Computed values

formula; space group; case; method; remark; result
Mo4SeTe7; Pm; -; rev-vdW-DF2; -; E_f -0.3 eV per atom
RuCo2Si6; P-3m1; -; PBEsol; -; "cell parameter a 3.770 angstrom; unit-cell parameter c 9.654 angstrom; crystallographic density Dx 5.413 g/cc; nearest-neighbor distance averaged over all atoms 2.288 angstrom; minimum distance from Ru to its nearest neighbors 2.422 angstrom; longest Ru bond length in the first coordination shell 2.516 angstrom"
SnGeTe2; -; 2D sheet, +2% equibiaxial in-plane strain; LDA; doubtful; E_vac − E_CBM 3.5 eV
BaVO2S; Pmm2; +1.5% uniaxial strain along [010]; MACE-MPA-0 (machine-learned potential); doubtful: it relaxed to a cell whose proportions differ from the given one's by over 8%; average volume per atom 19 Å³ per atom
GeMnFe3O7; P63; -; r2SCAN; -; largest atomic spin magnetic moment 3.660 μ_B
TiSiO4 (titanium orthosilicate); Cmmm; constrained to the GeSiO4 lattice; GW (G0W0 from PBE); -; calculated Eg (direct) 2.892 eV
KLuTi2O6; Amm2; -; PBEsol+U; -; average volume per atom 12 Å³ per atom
LaAu; Cmcm; biaxially strained by +1% in the (001) plane, cell otherwise fixed; r2SCAN; -; "nearest-neighbor distance averaged over all atoms 3.170 angstrom; minimum distance from La to its nearest neighbors 3.188 angstrom; longest La bond length in the first coordination shell 3.274 angstrom"